Calculated properties

Within r²SCAN+rVV10, a single Mo adatom on Ta(110) with 0.25 ML Ge substituted into the top layer (remark: the adatom is metastable, as it's lower once it enters or rearranges the surface; the clean slab's structure differs between functionals; the added element's arrangement is assumed) is found to have a distance to the closest Ge atom at the energetically most favorable site of 2.48 Å, a perpendicular height over the clean surface's highest atom, in the most favorable site of 1.32 Å, a QTAIM (Bader) charge at the minimum-energy site of -0.41 e and an adatom spin moment magnitude (Hirshfeld) at the preferred adsorption site of 0.00 Bohr magnetons.